Simulation summary

TASK gives interstitial O near SiO2 on the (0001) and (000-1) faces of 4H-SiC (d = 0.3 Å into 4H-SiC, interface 1, 4H-SiC (0001) (Si face)/SiO2, q = 0: bonded to 1 C + 1 Si, q = -2: bonded to 4 Si) (remark: one site in one model; its depth differs with its charge; the same calculation in HSE06 missed its lab check) an effective correlation energy U_eff at charge state -1 of -5.10 eV.